First-principles data

Calculations on the reaction O-H* + MoF6 → O-MoF5* + HF (with that O pulled off the surface in the product's settled form) on a-TiO2 slab with 4.1 surface OH per nm² (1.46 nm² periodic slab, gas held at 10 Pa) with transition-state theory on optB88-vdW//r²SCAN+rVV10 (remark: not checked against measurements; one patch of a glass that a learned potential made; with estimated vibrations) yield a Arrhenius activation energy of desorption of the gaseous product (250 °C) of 0.30 eV and a log10 of the rate constant of desorption of the gaseous product in s⁻¹ (250 °C) of 12.7. Calculations on the reaction SiClOCH(CH2N(CH3)2)(CH3)* → SiOCH(CH2N(CH3)2)(CH3)* + Cl* on Ni/Si-terminated NiSi(010) (axes b < a < c) with r²SCAN+rVV10//rev-vdW-DF2 (remark: not checked against measurements) yield a reaction energy (each species adsorbed separately) of -0.15 eV. With RPBE on r²SCAN geometries, we obtain for one impact of a neutral 25 eV Ar atom on bare monoclinic HfO2(-111) (incident along the normal, aimed at a point 0.1 Å from the middle of the widest gap between the top atoms, on a line that passes 0.30 Å from O 2.0 Å below the top and 1.78 Å from Hf 1.5 Å below the top, slab at 0 K, at the moment of the greatest force on the projectile) (remark: not checked against measurements; one trajectory, not a mean) a potential energy (relative to the slab at rest and the projectile far away) of 14.83 eV. With RPBE//r²SCAN+rVV10, we obtain for the reaction H(g) → H(surface) on initially clean wurtzite ZnO(10-10) surface after adsorption of 6.0 H atoms per nm² (1.34 nm² supercell) (remark: not checked against measurements) a mean reaction energy (from zero up to this coverage) of -2.46 eV. With CCSD(T)//ωB97X-D3(BJ), we obtain for gaseous PHMe2 (name: dimethylphosphine) a vertical ionization energy of 9.07 eV. With RPBE, we obtain for interstitial O at the coincidence interface of Al-terminated θ-CuAl2(001) with TiN(001) (solute coverage 1 atom per 0.72 nm², 1:4 coincidence cell, 0° rotation, TiN strained 0.3% and 0.3%) (remark: the same calculation in r2SCAN missed its lab check; an idealized interface, with no sites tried inside the TiN) a Rice-Wang change in the work of separation per solute atom (negative if embrittling) (solute on the CuAl2 fracture surface) of -0.42 eV. Calculations on an O vacancy in amorphous In2O3 (180-atom sample no. 2, Fermi level at the conduction band minimum, against ½O2) with HSE06 (relaxed in HSE06) (remark: a learned potential made the glass; not checked against measurements; corrected for the glass's own relaxation) yield a lowest formation energy plus long-range migration barrier (charge +2) of 2.04 eV. With HSE06, we obtain for a pair made of F at an interstitial site and H at an interstitial site in low quartz (silicon(IV) oxide) (charge +1, spin 1/2, about C1 symmetry, nucleus: O with 2 Si at 1.60 to 1.63 Å, 2.45 Å from the atom with the most spin) (remark: HSE06, which gave the structure, may spread the hole too far) a net p spin on the atom (in its PAW sphere) of 0.058 electrons. Calculations on the homogeneous gas reaction SiH4 + SiH2 → Si2H6 (bond insertion) with transition-state theory with Eckart tunneling on ωB97M-V//ωB97X-D3(BJ) (remark: this method missed its lab check on rates; part of the path wasn't followed, so the barrier may be higher; overstated, as the saddle lies below the reactants; may be far slower at low pressure) yield a log10 of the reaction probability per collision (100 °C, high-pressure limit) of 0.0, a log10 of the reaction probability per collision (200 °C, high-pressure limit) of -0.1, a log10 of the reaction probability per collision (300 °C, high-pressure limit) of -0.3 and a log10 of the reaction probability per collision (400 °C, high-pressure limit) of -0.6. With r²SCAN+rVV10, we obtain for the etch step *Al + *NH + HCl(g) + H2O(g) → *Al-Cl + *NH-H + H2O(g) (HCl splitting its H-Cl bond over Al and NH, with H2O as the proton's relay) on F/H-terminated AlN(10-10) (one F per surface Al, one H per surface N) (cell area 0.93 nm²) (remark: not checked against measurements; a better way to the gas may need less) a desorption energy of the gaseous product of 0.67 eV. Calculations on OCH(O)NCHO* → OCHNCHO* + O* on Cu(111) with harmonic transition-state theory on optB88-vdW//rev-vdW-DF2 (remark: the same calculation in rev-vdW-DF2 missed its lab check on barriers) yield a log10 of the forward rate constant in s⁻¹ (200 °C) of 10.3, a log10 of the forward rate constant in s⁻¹ (300 °C) of 10.8, a log10 of the forward rate constant in s⁻¹ (400 °C) of 11.1 and a log10 of the backward rate constant in s⁻¹ (300 °C, per site at unit coverages) of 5.3. With PBEsol ΔSCF on r²SCAN+rVV10 geometries, we obtain for a C atom (in C11H21O2; bonded to 4 C; one of 2 alike) of reacted 2,2,6,6-tetramethyl-3,5-heptanedione (enol) (turned into C11H21O2 (with H from the slab, on Si)) on H-terminated Si(100)-(2×1) (one H per dimer atom) (adsorption density 0.42 nm⁻²) (remark: its lab check passed, but had no case like this; other products may be lower) a core-level C 1s binding energy (from the vacuum level of the adsorbate-free surface, calibrated to one measured line) of 289.64 eV. Calculations on the aqueous cleavage of the Si-O bond of Si(OSiH3)2F-OSiH3 (a cluster model of SiO2) by H2F3⁻ (3 further explicit waters, etchant at 1 mol/L, an alternative to the lowest path found, associative path) with ωB97M-V/SMD//B3LYP-D4 (remark: this method missed its lab check) yield a Gibbs energy barrier at 25 °C (largest rise from the reactants or any minimum reached first) of 48.3 kJ/mol. With CCSD(T)//ωB97X-D3(BJ), we obtain for the gas-phase dissociative ionization e⁻ + Zn(allyl)Cl → Zn(allyl)⁺ + Cl + 2 e⁻ (remark: not checked against measurements) a thermochemical threshold energy at 0 K of 11.58 eV. With B3LYP-D4/C-PCM, we obtain for the first intermediate in the aqueous cleavage of the Si-O bond of Si(OH)-O at a bridgehead of the cage Si(OSiH2O)3SiH (a cluster model of SiO2) by acid hydrolysis with H3O⁺ (3 further explicit waters, etchant at 1 mol/L, associative path; at this point: adduct) a Si-O distance (bond to the leaving group) of 1.654 Å. Calculations on SiCl2 adsorbed on Ti5Si3(0001) exposing both Si and Ti atoms with rev-vdW-DF2 (remark: the program warned about an electronic state; some starts fell apart, so it may be short-lived) yield a zero-point energy change on adsorption of 0.04 eV, a net Bader charge on the adsorbate of -1.00 e, a work function change on adsorption (one adsorbate per 1.44 nm²) of 0.20 eV and a highest harmonic wavenumber of the adsorbate of 392 cm-1. With transition-state theory on r²SCAN+rVV10, we obtain for the reaction Si-Si + H2O → Si-OH + H-Si of one molecule with one Si-Si bond in amorphous hydrogenated silicon carbide (a-SiC:H) containing 42 at.% hydrogen (Si40C44H60 model) (at one 2.49 Å bond picked for a low product, with the attacked Si bonded to 1 H, 2 C and 1 Si, and the leaving Si to 3 C and 1 Si at angles of 98°, 107° and 135° to the bond) (remark: not checked against measurements; the glass is a bond-switching model; may be several orders of magnitude too high; no tunnelling or back reaction) a log10 of the rate constant in s⁻¹ (once the molecule is beside the bond, 25 °C) of -20.4 and a log10 of the rate per bond in s⁻¹ (in equilibrium with the gas at 1 bar, 25 °C) of -23.8. Calculations on V_Co–V_Si complex in cubic cobalt monosilicide (space group #198) with RPBE (remark: the same calculation in r2SCAN missed its lab check on diffusion in compounds; a lower path may exist) yield a migration barrier of 1.26 eV and an activation energy of diffusion, formation plus migration (stoichiometric crystal at 300 °C) of 3.71 eV. With RPBE//rev-vdW-DF2, we obtain for the reaction SiH3N(CH3)2(a) → SiH2N(CH3)2(a) + H(a) on PtSi(011), Si termination, b < a < c axis convention (remark: DFT didn't follow the whole path) an activation barrier from the adsorbed reactant of 0.47 eV and an energy of the transition state relative to the gas-phase reactant of 0.17 eV. With r2SCAN, we obtain for Co substituting for Si at the coincidence interface of B20 CoSi(001) with Ta-terminated WC-type TaN(0001) (substituting on the most compressed Si site, one antisite atom per 1.54 nm², matched at 8:21 surface cells, rotated by 0°, TaN strained by -0.5% and -1.5%) (remark: not checked against measurements; an idealized interface, with no sites tried inside the TaN; the host has moments that may be an artifact; the interface was relaxed in a higher electronic state) a segregation energy from a substitutional site in bulk CoSi (negative if bound) of -0.08 eV. With ωB97M-V/SMD//B3LYP-D4, we obtain for Si–Cl bond cleavage in SiCl2(OH)-Cl by HF in aqueous solution (3 additional explicit H₂O, etchant at 1 mol L⁻¹, associative reaction path) (remark: this method missed its lab check; the change with temperature is unreliable) a Gibbs energy barrier at 80 °C (largest rise from the reactants or any minimum reached first) of 54.9 kJ/mol and a log10 of the Eyring rate per bond in s⁻¹ (80 °C, 1 mol/L of etchant) of 4.7. With r²SCAN + spin-orbit coupling, we obtain for primitive tetragonal Rh4LuB4 (r²SCAN geometry) a product ρλ of resistivity and mean free path (constant mean free path, along a) of 13.9 ×10⁻¹⁶ Ω m², a product ρλ of resistivity and mean free path (constant mean free path, along c) of 15.8 ×10⁻¹⁶ Ω m² and a product ρλ of resistivity and mean free path (constant mean free path, from the conductivity's mean over directions) of 14.4 ×10⁻¹⁶ Ω m². With RPBE//rev-vdW-DF2, we obtain for Al(N(CH3)2)Cl* → AlCl* + N(CH3)2* on the Al/Rh-terminated RhAl(110) surface (remark: this method puts whole depositions too far uphill) a reaction energy (each species adsorbed separately) of 0.56 eV. Calculations on the etch reaction ZnF2(s) + Hacac(g) → ZnF(acac)(g) + HF(g) of bulk ZnF2 (space group P42/mnm) with HSE06-D3(BJ)//r²SCAN+rVV10 (remark: only r2SCAN+rVV10 has a lab check's verdict) yield an overall reaction energy per atom removed of 2.02 eV.